B1 barium telluride, (1 1 0) face, 19.7-Å-thick slab
functional: HSEsol
VBM depth below vacuum: 4.48 eV
expt.: BaTe (cubic, Fm-3m): ionisation energy = 4.8 eV (298 K, photoelectric threshold)

4H-tin(IV) selenide, free-standing 2D crystal, 3L
functional: PBE+D3(BJ)
remark: doubtful
VBM depth below vacuum: 5.86 eV